Calculated properties

NASICON LiTi₂(PO₄)₃ / DFT (r2SCAN) / electronic permittivity: 3.58 / ionic permittivity: 11.5 / refractive index: 1.89 / birefringence: 0.033 / reflectance below the gap: 0.095 / electronic polarisability: 24.2 Å³ per formula unit